DFT results

Formula & Symmetry & Case & Functional & Result \\
\hline
In$_3$AlGaAs$_5$ & Cm, No. 8 & uniaxial strain ε = +0.5% along [010] & HSE06@PBE & calculated smallest valence-to-conduction band gap at the same k-point 0.843 eV \\
MoTiS$_4$ & P$\bar{3}$m1, No. 164 & - & PBE+D3(BJ) & lattice parameter a 3.218 Å; cell length c 23.73 Å; density 4.245 g/cc; average nearest-neighbor distance ⟨d$_{NN}$⟩ 2.409 Å; d$_{min}$(S–first shell) 2.402 Å; longest S bond length in the first coordination shell 2.414 Å \\